Simulation summary

MVS run on Cr8Ir (I4/mmm), +3% uniaxial strain along [001] finished: electronic DOS in a window of about ±0.2 eV centered on the Fermi energy = 1.016 states/eV per atom
r2SCAN run on Sc2NbMo3 (R-3m, No. 166) finished: electronic DOS in a window of about ±0.2 eV centered on the Fermi energy = 1.241 states/eV per atom, G_VRH = 43.88 GPa, VRH Young's modulus = 120.2 GPa, second-order elastic constant C11 = 221.2 GPa, second-order elastic constant C12 = 131.4 GPa, second-order elastic constant C13 = 114.3 GPa
HSE06 run on WPtS3Se (P3m1, No. 156) finished: electronic DOS in a window of about ±0.2 eV centered on the Fermi energy = 0.121 states/eV per atom
r2SCAN run on Mg2Cu (P4/mmm, No. 123) finished: electronic DOS in a window of about ±0.2 eV centered on the Fermi energy = 0.364 states/eV per atom, average electron speed at the Fermi level = 9.512 10⁵ m/s, total-energy difference E − E_P-3m1 = -75.34 meV/atom
rMS-RPBEl run on SrWAs3 (C2/m, No. 12) finished: electronic DOS in a window of about ±0.2 eV centered on the Fermi energy = 0.398 states/eV per atom
PBEsol run on MnFeCo3Pd3 (P4mm, No. 99) finished: electronic DOS in a window of about ±0.2 eV centered on the Fermi energy = 1.002 states/eV per atom, spin polarisation of the electronic states near the Fermi level = -33.89 %, maximum site-projected spin moment = 3.255 μ_B
LDA run on ordered MoGe0.75Sn0.25 (Amm2, No. 38), 1 GPa finished: electronic DOS in a window of about ±0.2 eV centered on the Fermi energy = 0.795 states/eV per atom
N12 run on Sc2Zr3Co2 (C2/m, No. 12) finished: electronic DOS in a window of about ±0.2 eV centered on the Fermi energy = 1.234 states/eV per atom
r²SCAN+SOC run on YAlSi2 (P-3m1, No. 164) finished: electronic DOS in a window of about ±0.2 eV centered on the Fermi energy = 0.247 states/eV per atom
r²SCAN+rVV10 run on Sc4CoPd2Zn (R-3m, No. 166) finished: electronic DOS in a window of about ±0.2 eV centered on the Fermi energy = 0.564 states/eV per atom
PBEsol run on ZrSi2-type HfGe2, under uniaxial strain of +2% in the [001] direction finished: electronic DOS in a window of about ±0.2 eV centered on the Fermi energy = 0.284 states/eV per atom, strain energy Es = 3.528 meV/atom, applied uniaxial stress (σ > 0 for tension) = 3.217 GPa
r2SCAN run on NbMnGa (P63/mmc) finished: electronic DOS in a window of about ±0.2 eV centered on the Fermi energy = 0.537 states/eV per atom, maximum site-projected spin moment = 3.484 μ_B